First-principles data

crystal; system; theory; remark; core-electron binding energy shift ΔCEBE of Zn 2p from the Zn mean in the defect-free film [eV]
InGaZnO4 (amorphous, low density, 5.53 g/cm³); "Zn atom (neighbours O at 1.99, 1.99 and 2.03 Å; H at 1.76 Å; nearest metal Ga at 2.89 Å; 1.76 Å from the defect) at an O vacancy holding one H (charge +1; as H on metal; the missing O was bonded to 3 In and 1 Zn; nearest metals In at 1.8 Å, In at 2.5 Å, In at 2.8 Å, In at 2.9 Å and Zn at 3.0 Å)"; HSE06 ΔSCF on r2SCAN geometries; "not checked against measurements; a learned potential made the glass; without the cell's charged background, about 0.2 eV higher per unit of positive charge"; 0.50